monoclinic SrBiF7 in P21 | r²SCAN | average discharge voltage to a 1.5 V cutoff vs. Li metal 3.93 V | lithium storage capacity with a lower cutoff voltage of 1.5 V 312 mAh/g | ΔV/V (Li half-cell, discharged to 1.5 V) 6 %
monoclinic copper metaphosphate in C2, metal: Li, role: cathode | r²SCAN | average discharge voltage to a 1.5 V cutoff vs. Li metal 3.00 V | lithium storage capacity with a lower cutoff voltage of 1.5 V 545 mAh/g | ΔV/V (Li half-cell, discharged to 1.5 V) 17 %
monoclinic CuCl4 in P21/c, metal: Li, role: cathode, start: crystal | r2SCAN+rVV10 | average discharge voltage to a 1.5 V cutoff vs. Li metal 3.60 V | lithium storage capacity with a lower cutoff voltage of 1.5 V 522 mAh/g | ΔV/V (Li half-cell, discharged to 1.5 V) 23 %
orthorhombic bismuth trifluoride in Pnma | r²SCAN | average discharge voltage to a 1.5 V cutoff vs. Li metal 2.86 V | lithium storage capacity with a lower cutoff voltage of 1.5 V 302 mAh/g | ΔV/V (Li half-cell, discharged to 1.5 V) 51 %
triclinic Rb2CuHgBr6 in P1, metal: Li, role: cathode | r2SCAN+rVV10 | average discharge voltage to a 1.5 V cutoff vs. Li metal 2.68 V | lithium storage capacity with a lower cutoff voltage of 1.5 V 117 mAh/g | ΔV/V (Li half-cell, discharged to 1.5 V) 12 %
triclinic AlCrVO7 in P-1, metal: Li, role: cathode | r²SCAN | average discharge voltage to a 1.5 V cutoff vs. Li metal 3.22 V | lithium storage capacity with a lower cutoff voltage of 1.5 V 443 mAh/g | ΔV/V (Li half-cell, discharged to 1.5 V) -2 %
LiNi4O4F in I4/mmm, metal: Li, role: cathode | r2SCAN+U | average discharge voltage to a 1.5 V cutoff vs. Li metal 1.81 V | lithium storage capacity with a lower cutoff voltage of 1.5 V 660 mAh/g | ΔV/V (Li half-cell, discharged to 1.5 V) 70 %